First-principles data

## MgRu2Ga2 in P4/mbm, (210) surface, ending in Ga over Ga and Ru
r2SCAN results
work function φ: 4.30 eV

## ThRhGa(10-10) surface in P-62m, Th termination above Rh
r2SCAN results
work function φ: 2.87 eV

## ortho-II Ba4Y2Cu6O13(010) surface, BaYO2 (out of Ba2YO2) termination above Cu3O4
r2SCAN results
work function φ: 2.94 eV

## MgNi2Sn2(100) surface in Pmmn, MgNi2Sn2 termination above MgNi2Sn2
r2SCAN results
work function φ: 4.48 eV